Simulation summary

With r2SCAN+rVV10, we obtain for the Ag_Ge defect in Ge4SSe3 (No. 2) (an ordered alloy, on the 2i site with 1 S + 2 Se neighbours at a mean 2.53 Å) a shortest Ag–S separation, defect charge -1 of 2.48 Å, an off-centre displacement of the Ag atom at charge -1 of 0.40 Å, a shortest Ag–Ge separation, defect charge -3 of 2.58 Å and an off-centre displacement of the Ag atom at charge -3 of 0.80 Å.